At the DFT-PBEsol level, sphalerite-type AlN with Ca and Si occupying 16.7% and 16.7% of the cation sublattice, respectively (stress-free, one quasi-random Al32Ca8Si8N48 cell) (remark: not checked against measurements) shows a ΔE relative to wurtzite of 58.6 meV per formula unit. According to r²SCAN+rVV10, zinc blende AlN doped with 4.17% Sc on the cation sites (stress-free, one quasi-random Al46Sc2N48 cell) (remark: not checked against measurements) has a ΔE relative to wurtzite of 54.3 meV per formula unit. At the HSE06 on r²SCAN+rVV10 geometries level, h-BN-like bulk Al0.67Sc0.33N (layers kept flat) with 12.5% of the cations replaced by Zn and 4.17% of the N atoms removed for charge compensation (stress-free, one quasi-random Al26Sc16Zn6N46 cell) (remark: not checked against measurements) shows a ΔE relative to wurtzite of 44.6 meV per formula unit. According to DFT (LDA), rock-salt ZnO doped with 50 at.% Ca (cation basis) (stress-free, one quasi-random Zn24Ca24O48 cell) (remark: the same calculation in r2SCAN+rVV10 missed its lab check) has a ΔE relative to wurtzite of -41.5 meV per formula unit. At the DFT-r2SCAN level, lutetium-doped Ga0.75Sc0.25N, hexagonal BN-like polymorph with planarity enforced, 8.33% cation-site doping (stress-free, one quasi-random Ga32Sc12Lu4N48 cell) (remark: not checked against measurements) shows a ΔE relative to wurtzite of 224.3 meV per formula unit. At the DFT-PBEsol level, zinc blende GaN doped with 8.33% In on the cation sites (stress-free, one quasi-random Ga44In4N48 cell) (remark: not checked against measurements) shows a ΔE relative to wurtzite of 11.7 meV per formula unit. At the DFT (LDA) level, h-BN-like GaN with 12.5% Zr and 4.17% compensating vacancies on the cation sublattice, constrained to be planar (stress-free, one quasi-random Ga40Zr6N48 cell) (remark: not checked against measurements) shows a ΔE relative to wurtzite of 300.5 meV per formula unit. According to r²SCAN+rVV10, lanthanum-doped Al0.83Sc0.17N, hexagonal BN-like polymorph with planarity enforced, 2.08% cation-site doping (stress-free, one quasi-random Al39Sc8LaN48 cell) (remark: not checked against measurements) has a ΔE relative to wurtzite of 170.5 meV per formula unit. At the DFT-PBEsol level, zinc blende ZnO doped with 58.3% Mg on the cation sites (stress-free, one quasi-random Mg28Zn20O48 cell) (remark: not checked against measurements) shows a ΔE relative to wurtzite of 36.5 meV per formula unit. At the DFT (LDA) level, layered hexagonal (held flat) Ga0.75Sc0.25N with Al on 8.33% of the cation sites (stress-free, one quasi-random Ga32Sc12Al4N48 cell) (remark: not checked against measurements) shows a ΔE relative to wurtzite of 234.3 meV per formula unit. At the DFT-PBEsol level, layered hexagonal (held flat) Al0.67Sc0.33N with Mg on 2.08% of the cation sites and Ti on 2.08% of the cation sites (stress-free, one quasi-random Al30Sc16TiMgN48 cell) (remark: not checked against measurements) shows a ΔE relative to wurtzite of 25.6 meV per formula unit. At the r²SCAN+rVV10 level, zinc blende GaN doped with 33.3% Sc on the cation sites (stress-free, one quasi-random Ga32Sc16N48 cell) (remark: not checked against measurements) shows a ΔE relative to wurtzite of 29.0 meV per formula unit. According to DFT-r2SCAN, cation-deficient rocksalt Al0.75Sc0.25N with 12.5% Si and 4.17% compensating vacancies on the cation sublattice (stress-free, one quasi-random Al28Sc12Si6N48 cell) (remark: the same calculation in r2SCAN+rVV10 missed its lab check) has a ΔE relative to wurtzite of 240.5 meV per formula unit. At the DFT-PBEsol level, zinc-blende-type Al0.67Sc0.33N alloyed with Hf, with cation-site fractions of 6.25% Hf and 2.08% compensating vacancies (stress-free, one quasi-random Al28Sc16Hf3N48 cell) (remark: not checked against measurements) shows a ΔE relative to wurtzite of 138.8 meV per formula unit. At the r²SCAN+rVV10 level, sphalerite-type Al0.67Sc0.33N with Ca and Hf occupying 2.08% and 2.08% of the cation sublattice, respectively (stress-free, one quasi-random Al30Sc16HfCaN48 cell) (remark: not checked against measurements) shows a ΔE relative to wurtzite of 122.8 meV per formula unit. According to DFT (LDA), zinc blende GaN doped with 16.7% Dy on the cation sites (stress-free, one quasi-random Ga40Dy8N48 cell) (remark: not checked against measurements) has a ΔE relative to wurtzite of 40.3 meV per formula unit. At the DFT-r2SCAN level, layered hexagonal (held flat) AlN with Ca on 25% of the cation sites and Si on 25% of the cation sites (stress-free, one quasi-random Al24Ca12Si12N48 cell) (remark: not checked against measurements) shows a ΔE relative to wurtzite of 324.3 meV per formula unit. At the DFT (LDA) level, zinc blende GaN doped with 4.17% Nd on the cation sites (stress-free, one quasi-random Ga46Nd2N48 cell) (remark: not checked against measurements) shows a ΔE relative to wurtzite of 16.7 meV per formula unit. According to DFT-PBEsol, rock-salt Ga0.75Sc0.25N doped with 8.33 at.% In (cation basis) (stress-free, one quasi-random Ga32Sc12In4N48 cell) (remark: the same calculation in r2SCAN+rVV10 missed its lab check) has a ΔE relative to wurtzite of 432.9 meV per formula unit. At the DFT-r2SCAN level, zinc blende Al0.67Sc0.33N doped with 2.08% Gd on the cation sites (stress-free, one quasi-random Al31Sc16GdN48 cell) (remark: not checked against measurements) shows a ΔE relative to wurtzite of 109.9 meV per formula unit. According to DFT-r2SCAN, rock-salt Al0.75Sc0.25N doped with 8.33 at.% La (cation basis) (stress-free, one quasi-random Al32Sc12La4N48 cell) (remark: the same calculation in r2SCAN+rVV10 missed its lab check) has a ΔE relative to wurtzite of 316.1 meV per formula unit. At the DFT (LDA) level, sphalerite-type GaN with Zn and Mo occupying 6.25% and 2.08% of the cation sublattice, respectively (stress-free, one quasi-random Ga44Zn3MoN48 cell) (remark: not checked against measurements) shows a ΔE relative to wurtzite of -0.3 meV per formula unit. According to DFT-PBEsol, layered hexagonal (held flat) AlN with Mg on 33.3% of the cation sites and Ta on 16.7% of the cation sites (stress-free, one quasi-random Al24Mg16Ta8N48 cell) (remark: not checked against measurements) has a ΔE relative to wurtzite of -31.8 meV per formula unit. According to DFT-PBEsol, sphalerite-type Al0.67Sc0.33N with Zn and Ti occupying 4.17% and 4.17% of the cation sublattice, respectively (stress-free, one quasi-random Al28Sc16Ti2Zn2N48 cell) (remark: not checked against measurements) has a ΔE relative to wurtzite of 104.0 meV per formula unit.